Crystal & Functional & Shortest Ga-C distance (centre to ligand) [Å] & Longest Ga-C distance (centre to ligand) [Å] & Intrinsic atomic orbital charge on the central Ga [e] & Bader charge on the central Ga [e] \\
\hline
gaseous GaMe2(CH2tBu) & PBE0-D3(BJ) & 1.968 & 1.973 & 0.90 & 1.31 \\